First-principles data

1. AgScF4 (R-3m): DFT-PBE elastic constant C33 97.17 GPa, elastic constant C44 14.46 GPa, Poisson's ratio (Hill average) 0.386, longitudinal speed of sound in a polycrystal 4.530 km/s, transverse speed of sound in a polycrystal 1.952 km/s, elastic Debye temperature 274.5 K